According to r2SCAN+rVV10, B2TeO6 [P-1] has a formation energy of -1.8 eV per atom.